Calculations on Ba2In7Sn (space group P-4m2) with DFT-PBEsol yield a density of states within about 0.2 eV of the Fermi energy of 0.291 states/eV per atom.

With DFT-PBEsol, we obtain for GdScGa (space group I4/mmm) a net magnetization of 2.4 Bohr magnetons per atom.

Calculations on platinum disulfide (space group P-3m1) (fixed NiS2 cell) with DFT (LDA) (remark: doubtful: it relaxed to a cell whose proportions differ from the given one's by over 8%) yield a density of states within about 0.2 eV of the Fermi energy of 0.152 states/eV per atom and an average vF of 6.561 10⁵ m/s.

With SevenNet-0 (machine-learned potential), we obtain for Mo3GaC2 (space group P6_3/mmc) (remark: without LO-TO splitting) a highest optical phonon frequency at Γ of 595 cm^-1.